crystal & space group & system & functional & VBM depth below vacuum [eV] \\
\hline
(010) BiSb$_{3}$Se$_{2}$Te$_{4}$ surface & Cm, no. 8 & film 8.4 angstroms in thickness & PBE & 5.00 \\
(11$\bar{2}$0) In$_{2}$CS surface & R3m, no. 160 & film 9.6 angstroms in thickness & WC & 4.68 \\